Calculated properties

When CoPt$_{3}$ (P4/mmm) is calculated with OFR2, the density of states within about 0.2 eV of the Fermi energy is 1.092 states/eV per atom, the mean Fermi velocity ⟨v$_{F}$⟩ is 3.920 10⁵ m/s, the spin polarization near E$_{F}$ is -17.39 % and the largest single-site spin moment (m$_{max}$) is 2.028 μB. Measurements on CoPt3 (L1_2 ordered, Pm-3m) find an ordered moment of 1.64 μB (for Co, bulk, chemically ordered, polarized neutron scattering).

When ZrRhAl$_{5}$ (P4/mmm) is calculated with AM05, the density of states within about 0.2 eV of the Fermi energy is 0.325 states/eV per atom.

When Fe3Co2Zn3 (R3m) (at 3 GPa) is calculated with optPBE-vdW, the density of states within about 0.2 eV of the Fermi energy is 0.842 states/eV per atom, the spin polarization near E$_{F}$ is -58.57 % and the largest single-site spin moment (m$_{max}$) is 2.419 μB.

We ran TM on Cu$_{3}$SiTe$_{4}$ (I$\bar{4}$2m) and found that its density of states within about 0.2 eV of the Fermi energy is 0.461 states/eV per atom.

We ran BEEF-vdW on NiAs-type PtSn (+0.75% biaxial strain in the (11-20) plane) and found that its density of states within about 0.2 eV of the Fermi energy is 0.427 states/eV per atom, its mean Fermi velocity ⟨v$_{F}$⟩ is 8.628 10⁵ m/s, its energy difference ΔE with respect to the unstrained lattice is 1.102 meV per atom and its mean in-plane stress σ$_{∥}$ (positive = tensile) is 1.148 GPa.

When SrLi2Au2Al2 (R-3m) is calculated with r²SCAN, the density of states within about 0.2 eV of the Fermi energy is 0.444 states/eV per atom, the C11 is 106.0 GPa, the C12 is 59.85 GPa, the C13 is 22.72 GPa, the C33 is 36.90 GPa and the C44 is -1.74 GPa.

We ran LDA on RuCo$_{3}$GeSi$_{3}$ (R3) (-1% biaxial strain in the (0001) plane) and found that its density of states within about 0.2 eV of the Fermi energy is 0.696 states/eV per atom, its spin polarization near E$_{F}$ is -15.71 %, its largest single-site spin moment (m$_{max}$) is 0.179 μB, its energy difference ΔE with respect to the unstrained lattice is 2.751 meV per atom and its mean in-plane stress σ$_{∥}$ (positive = tensile) is -3.895 GPa.

We ran HSE06 on L12 uranium trialuminide (+0.75% uniaxial strain along [001]) (remark: not the ground state) and found that its density of states within about 0.2 eV of the Fermi energy is 0.383 states/eV per atom, its spin polarization near E$_{F}$ is 2.04 %, its largest single-site spin moment (m$_{max}$) is 2.380 μB, its energy difference ΔE with respect to the unstrained lattice is 0.538 meV per atom and its stress along the uniaxial loading direction (positive for tension) is 1.127 GPa.